First-principles data

HSE gives K₃Na₂AgF₉ in C2/m a calculated E_g (direct) of 0.38 eV.